DFT results

As on Ge's site next to N on O's site in rutile GeO2 (space group P42/mnm) (charge +1, spin 1/2, about Cs symmetry, nucleus: As with 5 O at 1.81 to 1.86 Å and 1 N at 1.88 Å, part of the defect, 1.88 Å from the atom with the most spin) was studied in HSE06, where its eQV_zz/h at the ⁷⁵As nucleus equals -65.1 MHz, its quadrupolar asymmetry parameter η$_{Q}$ equals 0.57, its spin density integrated over the atom's Voronoi cell equals -0.008 electrons, its local s-channel spin population (PAW-sphere projection) equals -0.005 electrons and its p-orbital spin population in the atom's PAW sphere equals -0.010 electrons.
Within LAK on r2SCAN geometries, O-substituted 3C-SiC (F-43m) at a doping level of 1.5×10²¹ atoms/cm³ (3.12% of Si lattice positions) (host at its undoped r2SCAN lattice constants, regularly spaced neutral dopants with local mm2 symmetry, without spin-orbit effects) (remark: not checked against measurements; one dopant per cell can't show mixed charge states) is found to have a ratio of free-carrier concentration in the host bands to dopant concentration of 0.00.
Within rev-vdW-DF2//r2SCAN+rVV10, the etch step (*O)SiCl3 + HCl(g) → *OH + SiCl4(g) (HCl breaking the last Si-O back bond; once the site has reacted with 2 HCl) on hydroxylated α-cristobalite SiO$_{2}$(101) (4.9 OH/nm², single silanols) (simulation cell of 1.63 nm²) (remark: not checked against measurements) is found to have a ΔE$_{ads}$ prior to reaction (< 0 when bound) of -0.48 eV, a ΔE (separated reactants → separated products) of 0.40 eV, a reaction energy from separated reactants to adsorbed products of 0.06 eV and an E$_{des}$ of the gaseous product of 0.35 eV.
Within r2SCAN+rVV10, the band of the O-H stretch of hydrogen-bonded OH bonded to two Al (one mode per cell) at the reacting site before the step O-H* + O-SiMe2(NMe2)* → (O)2SiMe2* + HNMe2 (earlier: SiMe2(NMe2)2 binds at O-H and loses NMe2 as HNMe2) on hydroxylated α-Al2O3(0001), with 15.3 bridging OH per nm² (1.4 nm² cell) (remark: not checked against measurements) is found to have an IR intensity per cell with the field normal to the surface of 500 km/mol.
One impact of a neutral 25 eV F atom on bare (100) face of Si with tilted dimers in p(2×2) periodicity (0° off normal, aimed 0.1 Å from the uppermost Si, initial line of flight 0.10 Å from top Si and 1.82 Å from Si at depth 1.4 Å, T$_{sub}$ = 0 K) was studied in r2SCAN molecular dynamics (remark: the pseudopotentials make the closest collision's repulsion too low; the slab is thin for this impact; an atom too slow to escape was removed all the same; one trajectory, not a mean), where its final kinetic energy of the remaining atoms after 346 fs equals 4.52 eV, its change in potential energy ΔU at the end of the trajectory, t = 346 fs equals 15.38 eV and its E$_{diss}$ (damping into the surrounding solid, end of the 346 fs run) equals 5.54 eV.
A C atom (in C10H14InO4; bonded to H and 2 C; one of 2 alike) of the adsorbed product of the step O-H* + In(acac)3 → O-In(acac)2* + Hacac on hydroxylated wurtzite ZnO(0001) with a bridging OH density of 5.6 × 10¹⁴ cm⁻² (adsorption density 0.92 nm⁻²) was studied in PBEsol ΔSCF on r2SCAN+rVV10 geometries (remark: its lab check passed, but had no case like this; the slab has an unscreened polarization field; the slab's own field lowers the top's lines by roughly 0.2 eV against the substrate's; the product may have lower forms), where its C 1s BE (vs. E$_{vac}$ of the adsorbate-free surface, one-point calibration to experiment) equals 287.95 eV.
An O atom (bonded to 2 In and 1 Ga; 3.87 Å from the defect) at an O vacancy (charge 0; the missing O was bonded to 2 In and 2 Ga; nearest metals Ga at 1.7 Å, In at 2.3 Å, Ga at 2.4 Å, In at 2.5 Å and Ga at 3.5 Å) in amorphous oxide of In and Ga in the atomic ratio 3:1 was studied in r²SCAN (remark: not checked against measurements; a learned potential made the glass; the structure isn't a minimum in HSE06; it may ionize in a larger cell; with the core hole its sign may differ), where its initial-state O 1s binding energy relative to the average for oxygen in the defect-free film equals 0.10 eV and its initial-state O 1s core-level binding energy shift relative to the same atom in the defect-free structure equals 0.17 eV.
Within spin-polarized r2SCAN+rVV10 on geometries relaxed without spin, (0001)-oriented wurtzite Al$_{0.67}$Sc$_{0.33}$N between shorted (111)-oriented platinum electrodes (8 cation planes thick, ordered alloy with zigzag chains of the rarer cation, fcc Pt strained to fit the film, abrupt single-domain model, polarized from bottom to top, with one added N atom in the layer of cation plane 2 from the bottom, one per 55 Å², neutral cell) (remark: not checked against measurements) is found to have a formation energy of the added N, relative to N$_{2}$ at 0 K, uncorrected of 2.63 eV.
The Mg–Ta complex (MgZr–TaZr) in m-ZrO$_{2}$ (charge 0, spin 1/2, about C1 symmetry, nucleus: Ta with 7 O at 1.87 to 2.29 Å, part of the defect, 4.26 Å from the atom with the most spin) was studied in HSE06 (remark: transition-metal guests' couplings missed their lab check; this charge is never the stable one; the PAW potential made test molecules' isotropic parts too large; the isotropic part lacks core polarization; in a test radical the isotropic part was over 25% off the all-electron value), where its ¹⁸¹Ta isotropic hyperfine constant a equals -0.34 MHz.
Within r2SCAN ΔSCF, an In atom (with a share of the trapped electrons; neighbours O at 2.12, 2.18 and 2.23 Å; nearest metal In at 3.05 Å; 3.04 Å from the defect) at an O vacancy holding one H (charge -1; as H on metal; the missing O was bonded to 2 In and 2 Zn; nearest metals Zn at 1.8 Å, Zn at 1.9 Å, In at 2.4 Å, In at 3.1 Å and Zn at 3.5 Å) in amorphous In-Ga-Zn-O (In:Ga:Zn = 2:1:3) (remark: not checked against measurements; a learned potential made the glass; the structure isn't a minimum in HSE06; it may ionize in a larger cell; metals trap two of the electrons, and in HSE06 such forms are almost never as stable as charge +1; without the cell's charged background, about 0.2 eV higher per unit of positive charge) is found to have an In 3d core-level shift (CLS) from the mean In binding energy in the pristine film of -0.42 eV.
Within RPBE//r2SCAN+rVV10, the reaction Zr(NMe2)4 → Zr(NMe2)3* + NMe2* (dissociative adsorption) on bare monoclinic HfO$_{2}$(-111) (A = 1.31 nm² per surface cell) (remark: not checked against measurements; other bonds change too) is found to have an energy of the product relative to the separated reactants of 0.78 eV.
a V_O–F pair near the orthorhombic HfO$_{2}$(100)/amorphous SiO$_{2}$ heterointerface (0.7 Å deep in the o-phase HfO$_{2}$, relative to interface 1) was studied in HISS (remark: one site in one model; a metastable level in HSE06; the same calculation in HSE06 missed its lab check), where its E$_{t}$ − E$_{V}$ (+1/0, o-HfO$_{2}$) equals 6.55 eV and its E$_{t}$ − E$_{V}$ (0/-1, o-HfO$_{2}$) equals 6.54 eV.
Within HSE06 on r2SCAN geometries, an O atom (bonded to 1 In, 1 Ga and 1 Zn; 3.13 Å from the defect) at an O vacancy holding one H (charge -1; as H on metal; the missing O was bonded to 1 In, 1 Ga and 2 Zn; nearest metals Ga at 1.9 Å, Zn at 2.1 Å, In at 2.4 Å, Zn at 2.6 Å and In at 3.3 Å) in amorphous In-Ga-Zn-O (In:Ga:Zn = 1:1:4) (remark: such values missed their lab check; a learned potential made the glass; it may ionize in a larger cell; metals trap two of the electrons, and in HSE06 such forms are almost never as stable as charge +1) is found to have a ¹⁷O quadrupole coupling constant (C_Q) of 5.13 MHz.
Within r2SCAN on HSE06 geometries, the Be–Si complex (BeC–SiC) in cubic diamond (C) (charge -1, spin 1/2, about C3v symmetry, nucleus: C with 4 C at 1.54 to 1.56 Å, 4.23 Å from the atom with the most spin, mean of 3 alike) is found to have a spin density integrated over the atom's Voronoi cell of 0.004 electrons.
Within r2SCAN+rVV10//rev-vdW-DF2, the reaction MoCp(NO)* → Mo(Cp)* + NO* on Mo(111) (remark: the same calculation in rev-vdW-DF2 missed its lab check; only an estimate, as no saddle converged) is found to have a forward activation barrier from the adsorbed reactant of 0.35 eV.
Within ωB97M-V/SMD//B3LYP-D4, the second transition state (TS2) of Si–Ge bond oxidation by H$_{2}$SO$_{5}$ in water, SiH(GeH$_{3}$)(OH)–GeH$_{3}$ SiGe model cluster (3 further explicit waters, etchant at 1 mol/L, its parts already together, multistep oxidation; at this point: H transfer) is found to have a Si–Ge(leaving group) Wiberg bond index of 0.97, a charge of the central Si in Knizia's intrinsic atomic orbital scheme of 0.65 e and a net atomic charge of the leaving Ge from IAO population analysis of 0.22 e.
Within PBEsol, Au at the Mo/TiN coincidence phase boundary, (110) plane of Mo against the N-terminated (111) plane of TiN (solute coverage 1 atom per 0.98 nm², 14:13 coincidence cell, 0.8° rotation, TiN strained 0.2% and -2.7%) (remark: the same calculation in r2SCAN missed its lab check; an idealized interface, with no sites tried inside the TiN; the fracture surfaces are metastable) is found to have a Rice-Wang ΔW$_{sep}$ per solute, solute retained on the cleaved Mo surface (< 0 embrittling) of -1.46 eV.
a lone tungsten atom on copper (100) carrying 25% of a monolayer of iodine was studied in PBEsol (remark: the same calculation in r2SCAN+rVV10 missed its lab check on metal adatoms; the added element's arrangement is assumed), where its adatom binding energy relative to the free atom (negative = bound) equals -4.943 eV.
BP:Te (F-43m, N_Te = 6.7×10²⁰ cm⁻³, 1.56% of P sites) (periodically repeated neutral dopants, lattice constants fixed at the undoped r2SCAN values, no SOC) was studied in r²SCAN (remark: not checked against measurements), where its computed bandgap of the undoped material equals 1.411 eV.
La migration by the vacancy mechanism in Ti2AlC (space group P63/mmc) (on Al's site, paired with a vacancy of Al) was studied in PBEsol on r2SCAN geometries (remark: the same calculation in r2SCAN missed its lab check), where its activation energy for diffusion with a frozen-in vacancy concentration equals 0.34 eV.
Within DD-PBE0 on HSE06 geometries, the Ge–Si complex (GeSi–SiN) in β-Si$_{3}$N$_{4}$ (charge +2, spin 1/2, on the N site with 3 Si at a mean 1.74 Å, about Cs symmetry, nucleus: Si with 3 N at 1.72 to 1.75 Å, 2.5 Å from the atom with the most spin, mean of 2 alike) is found to have a spin density integrated over the atom's Voronoi cell of 0.171 electrons.
an N vacancy with added 2 H near the interface of Si3N4 on the polar faces of Al0.25Ga0.75N (1.4 Å into the Al0.25Ga0.75N from interface 1, the metal face, (0001), of Al0.25Ga0.75N against Si3N4) was studied in HSE06 (remark: one site in one model; not checked against measurements), where its E$_{b}$ relative to 2 free H atoms (positive if bound), at fixed charge q = -1 equals 3.87 eV and its energy released on binding 2 free H atoms, E$_{F}$ = E$_{CBM}$ of Al$_{0.25}$Ga$_{0.75}$N equals 3.87 eV.
a single Sn adatom on Ir(111) was studied in PBEsol (remark: the same calculation in r2SCAN+rVV10 missed its lab check on barriers), where its lowest-barrier direction's hop activation energy equals 0.122 eV.
Within PBEsol ΔSCF on r2SCAN+rVV10 geometries, a surface Ge atom (bonded to 3 Ge, and to Cl of the adsorbate; 0.5 Å below the adsorbate-free surface's top heavy atom) beside reacted Si2Cl6 (split into Cl5Si2 (on Ge) and Cl (on Ge)) on bare Ge(100), with buckled dimers (p(2×2)) (coverage 0.78 per nm²) (remark: its lab check passed, but had no case like this; a 3p hole stands in for the 3d one; other products may be lower) is found to have a Ge 3d5/2 BE (vs. E$_{vac}$ of the adsorbate-free surface, one-point calibration to experiment) of 34.28 eV and a ΔE$_{B}$(Ge 3d5/2) relative to the substrate line of 0.46 eV.